{"formula": "PtPb3Bi", "sg": "P42/mnm", "xc": "r2SCAN+rVV10", "states at Fermi level with spin-orbit coupling [per eV per atom]": 0.43}
{"formula": "Ca4Pt2Au", "sg": "R-3m", "xc": "r2SCAN", "states at Fermi level with spin-orbit coupling [per eV per atom]": 0.42}
{"formula": "Ta2RuRh", "sg": "I4/mmm", "xc": "r2SCAN", "states at Fermi level with spin-orbit coupling [per eV per atom]": 1.03, "cohesive energy with spin-orbit coupling [eV/atom]": 6.99}
{"formula": "La6Ir2C", "sg": "P21/c", "xc": "r2SCAN", "states at Fermi level with spin-orbit coupling [per eV per atom]": 0.90, "cohesive energy with spin-orbit coupling [eV/atom]": 5.33}
{"formula": "Tl5I5Br", "sg": "C2/m", "xc": "r2SCAN+rVV10", "states at Fermi level with spin-orbit coupling [per eV per atom]": 0.39}
{"formula": "Sr3Sn2N2", "sg": "P21/m", "xc": "r2SCAN+rVV10", "states at Fermi level with spin-orbit coupling [per eV per atom]": 0.19}
{"formula": "Ba2RhPdSn4", "sg": "Amm2", "xc": "r2SCAN", "states at Fermi level with spin-orbit coupling [per eV per atom]": 0.42}
{"formula": "Sc3PbC", "sg": "Pm-3m", "xc": "r2SCAN", "states at Fermi level with spin-orbit coupling [per eV per atom]": 0.51}
{"formula": "Ti4BiSb", "sg": "I4mm", "xc": "r2SCAN", "states at Fermi level with spin-orbit coupling [per eV per atom]": 0.53}
{"formula": "Pd2RuTe2", "sg": "Ibam", "xc": "r2SCAN", "states at Fermi level with spin-orbit coupling [per eV per atom]": 0.46}
{"formula": "Ta2Fe3Pt", "sg": "P63/mmc", "xc": "r2SCAN", "states at Fermi level with spin-orbit coupling [per eV per atom]": 0.93, "cohesive energy with spin-orbit coupling [eV/atom]": 5.89}
{"formula": "SrPt2O4", "sg": "P-1", "xc": "r2SCAN", "states at Fermi level with spin-orbit coupling [per eV per atom]": 0.26}